crystal; space group; system; method; remark; result
rhombohedral MgMnIn4Se8; R3m, No. 160; (0001)-oriented surface, top layer Mn, then Mg; r2SCAN+rVV10; -; work function 3.83 eV
triclinic BiZn2VO6; P-1, No. 2; Tb atom occupying a Bi lattice site (Tb_Bi); HSE; "further charges may be stable; 4f levels left out"; "transition level above valence band (+2/0) 0.66 eV; transition level below conduction band (+2/0) 3.39 eV"
Cu2Hg0.5Co0.5SnS4; I-42m; random alloy; r²SCAN; -; mean sizes of spin moments in atomic spheres (Co) 2.27 μB
monoclinic Ti5TaO12; C2/m, No. 12; (010)-oriented surface, top layer 3 O, then Ti5TaO6; r²SCAN; -; tensile surface stress averaged over directions 2.1 N/m
rhombohedral Ba3Sc4O9; R-3m, No. 166; Ba on the Sc site (BaSc), crystallographic site 6c, frac. coords. [0, 0, 0.16]; r2SCAN with HSE06 band edges; further charges may be stable; "zero phonon line (electron capture at charge 0) 3.58 eV; relaxation energy (electron capture at charge 0) 1.50 eV; mean phonon energy (electron capture at charge 0) 58 meV; classical barrier to nonradiative capture (electron capture at charge 0) 0.72 eV; emission peak if radiative (electron capture at charge 0) 2.08 eV; emission width at 300 K (electron capture at charge 0) 0.77 eV"
Sc6Mg2N; Fm-3m; (111) surface, ending in Sc3Mg over N; r²SCAN; -; work function 4.02 eV
orthorhombic YF3; -; interstitial Br diffusion, 1+ charge state; r²SCAN; -; "migration barrier (along [0 1 0]) 1.04 eV; upper bound on the migration barrier (in all three dimensions) 1.40 eV"
monoclinic Ag2CdSnSe3S; Cm, No. 8; Sn vacancy (VSn); r2SCAN+rVV10 with HSE06 band edges; -; "zero phonon line (electron capture at charge +2) 0.55 eV; relaxation energy (electron capture at charge +2) 0.41 eV; mean phonon energy (electron capture at charge +2) 18 meV; lower bound on the Huang Rhys factor (electron capture at charge +2) 22.2; classical barrier to nonradiative capture (electron capture at charge +2) 0.01 eV"
monoclinic C3H12Li2N6O7S; C2/c, No. 15; (001)-oriented surface, top layer half a plane of H, then half a plane of H, HON, H, N, Li, H2O, C3O3N2S, H2O, Li, N, H, HON and 2 H, from the bulk band edges; r2SCAN+rVV10; -; electron affinity 0.39 eV
monoclinic Ga2O3; -; vacancy–Ge defect pair (VGa–GeGa); r²SCAN; -; transition level above valence band (0/-2) 0.76 eV
rhombohedral Sc6WO12; R-3, No. 148; H in an interstitial position (H_i); r2SCAN with HSE06 band edges; -; "unpaired electrons (charge +1) 0.00; unpaired electrons (charge 0) 1; unpaired electrons (charge -1) 0.00"
tetragonal ordered ZnSn0.5Si0.5As2; I-4, No. 82; Al atom occupying a Sn lattice site (AlSn); HSE; -; "transition level above valence band (0/-1) 0.02 eV; transition level below conduction band (0/-1) 1.34 eV"